First-principles data

r2SCAN predicts that a freestanding sheet of Ge1 Sb4 Sn1 Te8 (#10) (1 layer thick) has an ionisation energy of 4.8 eV. BLYP predicts that As1 In2 P1(112̄0) surface (#156) (8.4 Å thick film) has an ionisation energy of 5.0 eV. HSE06@PBE gives a freestanding sheet of antimony sulfide (#12) (thickness of 2 layers) an ionisation energy of 6.3 eV. revPBE predicts that K1 S2 Y1(112̄0) surface (#166) (10.1 Å thick film) has an ionisation energy of 4.3 eV. HSE06@PBE gives a freestanding sheet of yttrium oxyiodide (#129) (1 layer thick) an ionisation energy of 6.8 eV. PBEsol gives Al1 B1 Sb2(112̄0) surface (#160) (4.0 Å thick film) an ionisation energy of 5.2 eV. PBEsol predicts that 4H-germanium(0001) surface (#194) (H-terminated 13.1 Å slab) has an ionisation energy of 4.3 eV. PBEsol gives a freestanding sheet of Cl1 P1 W1 (remark: doubtful) an ionisation energy of 6.4 eV. PBEsol gives the (110) surface of zinc-blende BeS (F-43m) (10.3 Å film) an ionisation energy of 6.5 eV. PBE+D3(BJ) predicts that the (001) surface plane of stishovite (silicon dioxide) (6.7 Å thick film) has an ionisation energy of 6.8 eV. Measurements on SiO2 (amorphous) find an ionisation energy of 9.4 eV. r2SCAN gives the (010) surface of InGaAl2Sb4 (Cm) (4.4 Å film) an ionisation energy of 5.2 eV. PBEsol predicts that a slab cut parallel to the (101̄1) plane of tellurium (thickness ~10 Å, S replacing the outermost Te atoms) has an ionisation energy of 5.4 eV.